## aqueous cleavage of the Si-Si bond of SiH3-SiH3 (a cluster model of silicon) by HF2⁻ with NH4⁺, 1 M pre-complexed etchant, +3 explicit H2O, associative route
ωB97M-V/C-PCM//B3LYP-D4 results
remark: this method missed its lab check
Gibbs free energy barrier at 25 °C (largest rise from the reactants or any preceding minimum): 107.9 kJ mol⁻¹
base-10 logarithm of the per-bond Eyring rate in s⁻¹ at 25 °C and a pre-associated etchant concentration of 1 mol L⁻¹: -6.1

## a-InGaZnO4 (low density, 5.53 g/cc), Ga atom (bonded to 4 O; 3.68 Å from the defect) at interstitial H (charge -1; as H on metal; nearest metals In at 1.8 Å, In at 2.0 Å, In at 3.3 Å, Zn at 3.4 Å and Ga at 3.4 Å)
LAK on r2SCAN geometries results
remark: such values missed their lab check; a learned potential made the glass; usually not the lowest form at this charge
quadrupole interaction constant C_Q of the ⁷¹Ga nucleus: 12.3 MHz

## CH adsorbed on the Ni/Si-terminated NiSi(111) surface
r2SCAN+rVV10//rev-vdW-DF2 results
remark: the same calculation in rev-vdW-DF2 missed its lab check
E_f (vs. CH4(g), H2(g)): 0.95 eV

## a-Ta2O5 (4.7 OH/nm²), reaction [C4H9S]* + Ru(EtCp)2 → EtCp* + [C4H9S]Ru(EtCp) (Ru(EtCp)2 = bis(ethylcyclopentadienyl)ruthenium) at a full inhibitor layer of butanethiol (bound by BuSH + OH* → C4H9S* + H2O; 3.1 per nm²), 1.27 nm² periodic slab, gas held at 10 Pa
transition-state theory on HSE06-D3(BJ)//r2SCAN+rVV10 results
remark: not checked against measurements; from a constrained structure, not a true saddle; one patch of a glass that a learned potential made; the slab has a lower form; with estimated vibrations
log10(k/s⁻¹) from the adsorbed state at 250 °C: -18.2

## hydroxyl-covered monoclinic HfO2(-111) with OH densities of 2.3 nm⁻² (terminal) and 2.3 nm⁻² (bridging), Si atom (in Cl5Si2; bonded to 2 Cl and Si, and to 2 O of the surface) of the adsorbed product of the step O-H* + Si2Cl6 → O-Si(SiCl3)Cl2* + HCl (SiCl3 = trichlorosilyl), adsorbed at a surface density of 0.76 × 10¹⁴ per cm²
HSE06 ΔSCF on r2SCAN+rVV10 geometries results
remark: its lab check passed, but had no case like this; the product may have lower forms
Si 2p3/2 BE (vs. E_vac of the adsorbate-free surface, one-point calibration to experiment): 106.99 eV

## missing O atom with 2 H atoms added, near the boundary of amorphous HfO2 on amorphous InGa3Zn2O8, 1.4 Å into the a-InGa3Zn2O8 from interface 1
HSE06 hybrid DFT results
remark: one site in one model
total spin magnetization in charge state +1: 1 μ_B
largest local magnetic moment by Hirshfeld analysis, on In, charge state +1: 0.22 μ_B

## adsorbate-free Ir (111) facet, surface Ir atom (bonded to H and 9 Ir, and to As of the adsorbate; 0.1 Å above the adsorbate-free surface's top heavy atom; one of 2 alike) beside reacted AsH3 (split into As (on Ir) and 3 × H (on Ir)), adsorbed at a surface density of 0.98 × 10¹⁴ per cm²
r2SCAN on r2SCAN+rVV10 geometries results
remark: other products may be lower
ground-state q_Bader(Ir): -0.11 e
final-state Bader charge of Ir, including the core-hole charge: -0.25 e

## aqueous cleavage of the Si-H bond of Si-H at a corner of a ten-atom cage cut from silicon and capped with H, as on a (111) face (a cluster model of silicon) by water, microsolvated by 3 additional waters, in pure water, associative channel
ωB97M-V/C-PCM//B3LYP-D4 results
remark: this method missed its lab check
Gibbs free energy barrier at 25 °C (largest rise from the reactants or any preceding minimum): 157.9 kJ mol⁻¹
common logarithm of the transition-state theory (TST) rate per bond per second in pure water at 25 °C: -14.9

## gas-phase DEA channel TaCl2(OH) + e⁻ → TaCl2 + OH⁻
r2SCAN-D4//ωB97X-D3(BJ) results
remark: not checked against measurements; a ground state's spin is unsure
thermochemical onset at 0 K: 3.77 eV

## the reaction SiCH3* + H* → CH4* + Si* on Si-terminated C54-TiSi2(111)
rev-vdW-DF2 results
remark: this method missed its lab check
barrier height from the separately adsorbed reactants: 2.19 eV

## a-InGaZnO (In:Ga:Zn = 1:3:6), O atom (bonded to 1 Ga and 3 Zn; 2.73 Å from the defect) at an O vacancy holding one H (charge -1; as H on metal; the missing O was bonded to 1 In, 2 Ga and 1 Zn; nearest metals Ga at 1.7 Å, Ga at 1.7 Å, Zn at 1.9 Å, In at 2.6 Å and Ga at 3.2 Å)
r2SCAN meta-GGA results
remark: such values missed their lab check; a learned potential made the glass; metals trap two of the electrons, and in HSE06 such forms are almost never as stable as charge +1
C_Q(¹⁷O): -2.91 MHz
asymmetry parameter of the nuclear quadrupole interaction: 0.79

## near-interface interstitial H atom in the Al2O3-on-GaN(0001) stack, z = 0.6 Å into the a-Al2O3 from interface 1, GaN Ga face (0001) against amorphous Al2O3, coordination 1 O (q = +1) and 1 Al (q = -1)
HSE06 hybrid DFT results
remark: one site in one model; a metastable level; its depth differs with its charge; this method missed its lab check
thermodynamic charge-state transition energy (0/-1) from the valence band top of GaN: 1.09 eV
(0/-1) charge transition level below the CBM of GaN: 2.12 eV
(0/-1) charge transition level above the VBM of amorphous Al2O3: 1.59 eV
E_c − E(0/-1), amorphous Al2O3: 3.85 eV